First-principles data

At the r2SCAN+rVV10 level, a film of ZrSi2(010) on InSe(0001) (P63/mmc) (remark: this method failed a lab check: work of separation) shows an ideal work of separation (W_sep) of 1.22 J/m².

At the r2SCAN+rVV10 level, a film of Na(110) on Pb(111) shows an ideal work of separation (W_sep) of 0.769 J/m², a shortest interatomic distance across the interface of 3.12 Å and a work function difference (Na minus Pb) of -0.766 eV.

At the r2SCAN+rVV10 level, a film of NbGe2(10-11) on ferroelectric orthorhombic ZrO2(100) (remark: this method failed a lab check: work of separation) shows an ideal work of separation (W_sep) of 1.18 J/m².

At the r2SCAN+rVV10 level, Fm-3m Cu(110) on P63/mmc ScTe(10-10) shows an ideal work of separation (W_sep) of 0.996 J/m², a shortest interatomic distance across the interface of 2.50 Å and a work function difference (Cu minus ScTe) of 0.944 eV.

According to r2SCAN+rVV10, a film of Re(10-10) on CaWO4(001) (remark: this method failed a lab check: work of separation) has an ideal work of separation (W_sep) of 1.22 J/m².

At the r2SCAN+rVV10 level, a film of Si2N2O(110) on Ta3N5(001) shows an ideal work of separation (W_sep) of 2.43 J/m², a shortest interatomic distance across the interface of 1.73 Å and an interface dipole of 1.65 eV.

At the r2SCAN+rVV10 level, a film of Rh(100) on Ba2SnO4(001) (remark: this method failed a lab check: work of separation) shows an ideal work of separation (W_sep) of 0.964 J/m².

According to r2SCAN+rVV10, Pm-3m LaMg(110) on Im-3m Ta(110) has an ideal work of separation (W_sep) of 2.63 J/m², a shortest interatomic distance across the interface of 2.89 Å and a work function difference (LaMg minus Ta) of -1.58 eV.

According to r2SCAN+rVV10, a film of ScSe(100) on Bi2GeO5(110), lattice match 2 (remark: this method failed a lab check: work of separation) has an ideal work of separation (W_sep) of 1.39 J/m².

At the r2SCAN+rVV10 level, a film of Sr3Sn2O7(001) on CuGaSe2(103) shows an ideal work of separation (W_sep) of 1.44 J/m², a shortest interatomic distance across the interface of 1.83 Å and an interface dipole of -1.03 eV.

At the r2SCAN+rVV10 level, a film of InP(110) on CuGaS2(101), lattice match 2 shows an ideal work of separation (W_sep) of 0.915 J/m², a shortest interatomic distance across the interface of 2.17 Å and an interface dipole of -0.150 eV.

At the r2SCAN+rVV10 level, R-3m SnSb2Te4(0001) on P-3m1 Rb2PtC2(10-10) shows an ideal work of separation (W_sep) of 0.379 J/m², a shortest interatomic distance across the interface of 3.62 Å and an interface dipole of 2.62 eV.